Compound & Case & Method & Remark & Quadrupole coupling C_Q of ¹⁷O [MHz] & Field-gradient asymmetry η \\
\hline
InGaZnO4 quenched into the amorphous state at 270 K ps⁻¹ & O atom (bonded to 2 Ga and 2 Zn; 3.95 Å from the defect) at an O vacancy (charge 0; the missing O was bonded to 2 In, 1 Ga and 1 Zn; nearest metals Zn at 1.8 Å, In at 1.9 Å, In at 2.7 Å, Ga at 3.3 Å and Ga at 3.5 Å) & r2SCAN meta-GGA & such values missed their lab check; a learned potential made the glass; includes a lasting rearrangement of the glass; the sign means little, as η is near 1 & 2.81 & 0.91 \\